Within HSE06 hybrid DFT, GeSi5C2 [Amm2] (at 3 GPa) is found to have a calculated band gap of 0.00 eV.

rock-salt ZnO [Fm-3m] was studied in GW (G₀W₀@PBE), where its calculated band gap equals 2.26 eV. As measured, ZnO (P63mc) has a band gap of 3.4 eV (0 K).

Sr2AuAs [Fm-3m] was studied in B1WC, where its calculated band gap equals 0.98 eV.

Within HSE06+D3, AsCl2Br [P1] is found to have a calculated band gap of 4.15 eV.